Computed values

In2Hf2O7 (C2/m) / DFT (PBEsol) / wavenumber of the lowest-lying optical phonon at the Brillouin zone centre (negative if imaginary) 26.85 1/cm / mean high-frequency relative permittivity 3.964 / long-wavelength index of refraction (isotropic average) 1.991
PtCuGaAs (P3m1) / DFT (PBEsol) / wavenumber of the lowest-lying optical phonon at the Brillouin zone centre (negative if imaginary) 88.23 1/cm
ordered In0.8Ga0.2P (Imm2) / PET-MAD-S 1.6 (machine-learned potential) / wavenumber of the lowest-lying optical phonon at the Brillouin zone centre (negative if imaginary) 57.15 1/cm
TaReS2Te2 (Imm2) / MACE-MPA-0 (machine-learned potential) / wavenumber of the lowest-lying optical phonon at the Brillouin zone centre (negative if imaginary) 61.93 1/cm
ZrWC2 (P-6m2) / MACE-MPA-0 (machine-learned potential) / wavenumber of the lowest-lying optical phonon at the Brillouin zone centre (negative if imaginary) 136.8 1/cm
Hf3CN2 (P-3m1) / PET-OMat-S (machine-learned potential) / wavenumber of the lowest-lying optical phonon at the Brillouin zone centre (negative if imaginary) 94.83 1/cm
Cd4SSeTe2 (R3m) / PET-OMat-S (machine-learned potential) / wavenumber of the lowest-lying optical phonon at the Brillouin zone centre (negative if imaginary) 24.74 1/cm
MnFe5 (C2/m) / MEAM (force field) / wavenumber of the lowest-lying optical phonon at the Brillouin zone centre (negative if imaginary) 120.5 1/cm
CdHgSTe (P3m1) / DFT (PBEsol) / wavenumber of the lowest-lying optical phonon at the Brillouin zone centre (negative if imaginary) 21.65 1/cm
CdCrSe2 (R3m) / PET-OMat-S (machine-learned potential) / wavenumber of the lowest-lying optical phonon at the Brillouin zone centre (negative if imaginary) 31.14 1/cm
Ge4S2SeTe (Cm) / DFT (PBEsol) / wavenumber of the lowest-lying optical phonon at the Brillouin zone centre (negative if imaginary) 36.42 1/cm
MnFeGe2 (P21) / SevenNet-l3i5 (machine-learned potential) / wavenumber of the lowest-lying optical phonon at the Brillouin zone centre (negative if imaginary) 104.7 1/cm
Ni3GeSi2 (Pmmn) / DFT (PBE) / wavenumber of the lowest-lying optical phonon at the Brillouin zone centre (negative if imaginary) 110.9 1/cm
PbCdSeTe (R3m) / PET-OMat-S (machine-learned potential) / wavenumber of the lowest-lying optical phonon at the Brillouin zone centre (negative if imaginary) 43.62 1/cm
ordered Sb2Se1.5Te1.5 (C2/m) / PET-OMAD-S (machine-learned potential) / wavenumber of the lowest-lying optical phonon at the Brillouin zone centre (negative if imaginary) 28.48 1/cm
ordered Hf0.6Zr0.4C (Immm) / SevenNet-l3i5 (machine-learned potential) / wavenumber of the lowest-lying optical phonon at the Brillouin zone centre (negative if imaginary) 96.82 1/cm